r2SCAN+rVV10 gives the band of the O-H stretch of OH bonded to Ge (3 modes per cell) at the reacting site before the step O-H* + Hf(NEtMe)4 → O-Hf(NEtMe)3* + HNEtMe on germanium (100)-(2×1) surface with one OH group and one hydrogen atom per dimer and the groups lined up on one side of the row (supercell cross-section 1.3 nm²) a mean length of the stretching bonds of 0.965 Å and a Cartesian force constant between the bond's two atoms (along the bond) of 48.8 eV/Å².
RPBE gives Al self-diffusion along the Σ11 (332)[1-10] symmetric tilt grain boundary in fcc Al (remark: the same calculation in r2SCAN missed its lab check) an activation energy including any defect formation (along [1-10]) of 0.74 eV and an activation energy including any defect formation (along [11-3]) of 1.01 eV.
r2SCAN meta-GGA predicts that the Σ37 (610)[001] symmetric tilt grain boundary in fcc Au (remark: a lower structure may exist) has a shortest Au-Au distance of 2.73 Å.
transition-state theory on r2SCAN+rVV10 predicts that the reaction O-[C3H9Si]* + MoO2Cl2 → O-MoOCl2(O[C3H9Si])* at a full inhibitor layer of (dimethylamino)trimethylsilane (bound by SiMe3(NMe2) + H* → SiC3H9* + C2H7N; 2.0 per nm²), less one molecule per cell, on β-Si3N4(0001) with 6.0 OH and 6.0 NH per nm² (1.50 nm² cell, gas at 10 Pa) (remark: not checked against measurements; an unconfirmed saddle; the slab has a lower form; with estimated vibrations) has a log10 of the net rate per site in s⁻¹, ignoring competing reactions (250 °C) of -16.5, a log10 of the net rate per site in s⁻¹, ignoring competing reactions (400 °C) of -12.8 and a log10 of the net rate per site in s⁻¹, ignoring competing reactions (550 °C) of -10.6.
r2SCAN meta-GGA predicts that the point defect Al_i in α-quartz silica (space group No. 154) (minimum-energy geometry along the jump path) (remark: a rival form or path lies close; not checked against measurements) has a lowest principal value of the elastic dipole (positive if it expands the crystal) (charge +3, Fermi level at the valence band top) of -2.5 eV, a middle principal value of the elastic dipole (positive if it expands the crystal) (charge +3, Fermi level at the valence band top) of -0.8 eV and a highest principal value of the elastic dipole (positive if it expands the crystal) (charge +3, Fermi level at the valence band top) of 0.0 eV.
HSE06 on r2SCAN+rVV10 geometries predicts that cubic rocksalt (B1) Ga0.75Sc0.25N with 16.7% indium substitution on the cation sublattice (fully relaxed, single Ga28Sc12In8N48 SQS) (remark: the same calculation in r2SCAN+rVV10 missed its lab check) has an energy relative to the wurtzite phase of 491.9 meV per formula unit.
r2SCAN meta-GGA predicts that an extra Ag atom in amorphous W2N (relaxed from the largest voids, mean over sites) (remark: a learned potential made the glass) has a Bader charge of Ag (at the easiest hop's saddle) of 0.00 e, a Bader volume of Ag (at the easiest hop's saddle) of 16.4 Å³, a magnetic moment of Ag (at the easiest hop's saddle) of 0.0 μB and a distance from Ag to its nearest atom (at the easiest hop's saddle) of 2.20 Å.
r2SCAN meta-GGA gives a Ga atom (neighbours O at 1.80, 1.82 and 1.85 Å; H at 1.67 Å; nearest metal Ga at 2.83 Å; 1.67 Å from the defect) at an O vacancy holding one H (charge +1; as H on metal; the missing O was bonded to 2 Ga and 1 Zn; nearest metals Ga at 2.0 Å, Ga at 2.0 Å, Zn at 2.9 Å, Ga at 3.2 Å and Ga at 3.3 Å) in amorphous In-Ga-Zn oxide (In:Ga:Zn = 1:3:2) (remark: not checked against measurements; a learned potential made the glass; without the cell's charged background, about 0.2 eV higher per unit of positive charge; with the core hole its sign may differ) an initial-state Ga 1s binding-energy shift (relative to its element's mean in the defect-free film) of 0.80 eV and an initial-state Ga 1s binding-energy shift (relative to the same atom without the defect) of 0.76 eV.
RPBE//r2SCAN+rVV10 gives the reaction BH3(g) + H* → BH2* + H2(g) (exchange with a surface group; the two bonds swap partners) at a surface Si atom on H-covered Si0.5Ge0.5(001)-2×1, coherently strained to Si (−2.0% in-plane strain) (periodic surface cell, 2.36 nm²) (remark: not checked against measurements; one random arrangement of the alloy; other bonds change too) an activation barrier (from an intermediate) of 0.61 eV, a transition-state energy (relative to the separated reactants) of 0.12 eV, a reverse barrier (from the adsorbed products) of -0.06 eV and an overall barrier (largest rise from any state to a later one, desorption included) of 0.68 eV.
rev-vdW-DF2 predicts that the reaction Sc(Cp)* → Sc(cyclo[CCHCHCHCH])* + H* on Al/Sc-terminated Al3Sc(111) precovered with 13.8 Al per nm² (1.16 nm² cell) (remark: this method missed its lab check on clean surfaces' barriers; the surface itself rearranges) has a reverse activation barrier from the separately adsorbed products of 1.19 eV.
ωB97M-V//ωB97X-D3(BJ) gives the gas-phase dissociation ClCN⁺ → CCl⁺ + N (parent molecule: cyanogen chloride) (remark: not checked against measurements) a dissociation energy at 0 K of 4.60 eV.
optB88-vdW//rev-vdW-DF2 predicts that CHOH(a) → CH(a) + OH(a), Ti5Si3(0001), Si/Ti termination (remark: not checked against measurements; the program warned about an electronic state) has a reaction energy (each species adsorbed separately) of -2.43 eV.
CCSD(T)//ωB97X-D3(BJ) gives the gas-phase dissociative ionization e⁻ + CH2FCH2 → CH2F + CH2⁺ + 2 e⁻ (parent molecule: 2-fluoroethyl radical) (remark: not checked against measurements) a thermochemical threshold energy at 0 K of 14.59 eV.
r2SCAN+rVV10 gives zinc blende GaN with Zn on 2.08% of the cation sites and O on 2.08% of the anion sites (stress-free, one quasi-random Ga47ZnN47O cell) (remark: not checked against measurements) an energy relative to the wurtzite phase of 13.9 meV per formula unit.
detailed balance with unit sticking on rev-vdW-DF2 predicts that TiI3 adsorbed on C49 TiSi2(021) with Si termination (a < c < b setting) (remark: this method missed its lab check on binding energies) has a log10 of the desorption rate constant in s⁻¹ (200 °C) of -13.6, a log10 of the desorption rate constant in s⁻¹ (300 °C) of -8.1 and a log10 of the desorption rate constant in s⁻¹ (400 °C) of -4.3.
r2SCAN meta-GGA gives an In atom (with a share of the trapped electrons; neighbours O at 2.14, 2.16 and 2.18 Å; nearest metal Zn at 2.54 Å; 2.04 Å from the defect) at an O vacancy holding one H (charge -1; as H on metal; the missing O was bonded to 2 In, 1 Ga and 1 Zn; nearest metals Zn at 1.6 Å, In at 2.0 Å, In at 2.7 Å, Ga at 3.3 Å and Zn at 3.4 Å) in InGaZnO4 (amorphous, low density, 5.53 g/cm³) (remark: a learned potential made the glass; metals trap two of the electrons, and in HSE06 such forms are almost never as stable as charge +1; includes a lasting rearrangement of the glass) a gain of s electrons in the atom's sphere (relative to the same atom without the defect) of 0.29.